Computed values

Crystal; Space group; Theory; Calculated band gap [eV]
Ba2CrMoO6; I4/mmm, #139; GW (G0W0@HSE06); 1.63